Simulation summary

According to r2SCAN+D3(BJ), a sheet of Hf3TiS8 (P2/m) (2 layers) has a calculated band gap of 1.04 eV.
According to HSE03, HfS2 (Pca21) has a calculated band gap of 1.72 eV. When HfS2 (hexagonal) is measured, the band gap is 2.0 eV (indirect).